Formula & Functional & Remark & Distance to the nearest Si atom (at its lowest site) [Å] & Height above the clean surface's outermost atom (at its lowest site) [Å] & Bader charge (at its lowest site) [e] & Magnitude of its Hirshfeld spin moment (at its lowest site) [μB] \\
\hline
isolated W atom on F–Si(111) with one F bonded to every outermost Si atom & r2SCAN+rVV10 & a lower site may have been missed; the adatom is metastable, as it's lower once it enters or rearranges the surface; an idealized termination & 2.36 & -1.11 & 0.16 & 0.00 \\